Calculated properties

Compound	Symmetry	System	Method	Calculated energy of the lowest unoccupied state relative to the highest occupied state [eV]
trigonal Hg6S2Se3Te	P3m1	Cl dopant on a S site (site 2 of 2), 1 in 8	DFT-LDA	0.000